DFT results

Zr4N3O [Cmmm]
functional: hybrid DFT (HSE06)
density of states N(E) averaged over approximately E_F ± 0.4 eV: 0.294 states/eV per atom
Voigt–Reuss–Hill shear modulus: 136.3 GPa
modulus of elasticity (Hill average): 345.1 GPa
largest normal-mode wavenumber at the simulation cell's Brillouin-zone center: 634.9 cm^-1
ν_VRH: 0.266
polycrystalline longitudinal elastic wave velocity v_l: 7.616 km/s

hexagonal Ge1 Nb1 Pt1 [P-6m2], neutral Vac(Nb), 36-atom supercell
functional: DFT (LDA)
density of states N(E) averaged over approximately E_F ± 0.4 eV: 0.586 states/eV per atom

tetragonal Ag1 Al4 Cu2 [I4mm]
functional: optPBE-vdW
density of states N(E) averaged over approximately E_F ± 0.4 eV: 0.346 states/eV per atom

orthorhombic Hf2 La6 Sc1 [Immm]
functional: MS0
density of states N(E) averaged over approximately E_F ± 0.4 eV: 1.381 states/eV per atom
ΔE_mix vs. Immm La2Sc and Immm La2Hf: -0.283 meV atom⁻¹

tetragonal Cu1 Sc4 Zr1 [P4/mmm], neutral Sc(Cu), 24-atom supercell
functional: mTASK
density of states N(E) averaged over approximately E_F ± 0.4 eV: 1.134 states/eV per atom

tetragonal Ga1 Ti2 [I4/mmm]
functional: r²SCAN+SOC
density of states N(E) averaged over approximately E_F ± 0.4 eV: 0.653 states/eV per atom

trigonal TaB2 (tantalum diboride) [P-3m1], Ba(Ta), substitution level 1/18
functional: optB88-vdW
density of states N(E) averaged over approximately E_F ± 0.4 eV: 0.305 states/eV per atom

orthorhombic C2 Mo1 U1 [Pnma]
functional: DFT (r2SCAN)
density of states N(E) averaged over approximately E_F ± 0.4 eV: 0.937 states/eV per atom

orthorhombic N3 Nb1 Ta2 [Amm2]
functional: DFT (r2SCAN)
density of states N(E) averaged over approximately E_F ± 0.4 eV: 0.065 states/eV per atom

rhombohedral C1 N4 Nb1 Ti4 [R3m]
functional: DFT-PBEsol
density of states N(E) averaged over approximately E_F ± 0.4 eV: 0.372 states/eV per atom

tetragonal Cu1 Hf1 Pt6 [P4/mmm], neutral Vac(Cu), 32-atom supercell
functional: SOGGA
density of states N(E) averaged over approximately E_F ± 0.4 eV: 0.810 states/eV per atom

trigonal N4 Nb3 V1 [P3m1]
functional: HISS
density of states N(E) averaged over approximately E_F ± 0.4 eV: 0.223 states/eV per atom

orthorhombic Ga1 In1 Sc4 [Amm2]
functional: SG4
density of states N(E) averaged over approximately E_F ± 0.4 eV: 1.184 states/eV per atom

β-W-type Nb3In, Re(Nb), substitution level 1/24
functional: DFT-PBEsol
density of states N(E) averaged over approximately E_F ± 0.4 eV: 1.244 states/eV per atom

tetragonal La1 P2 Pd4 [P42/mnm], neutral N(i), 28-atom supercell
functional: optB88-vdW
density of states N(E) averaged over approximately E_F ± 0.4 eV: 0.529 states/eV per atom

trigonal N2 Te1 Zr2 [P-3m1], neutral Vac(Te), 30-atom supercell
functional: SCAN+rVV10
density of states N(E) averaged over approximately E_F ± 0.4 eV: 0.189 states/eV per atom